{"compound": "PdReTe4", "space_group": "No. 164", "system": "at 3 GPa", "method": "rev-vdW-DF2", "relative change in volume ΔV/V0 [%]": -4.783}
{"compound": "Ti2MoN3", "space_group": "No. 164", "system": "at 3 GPa", "method": "PBEsol", "relative change in volume ΔV/V0 [%]": -0.906}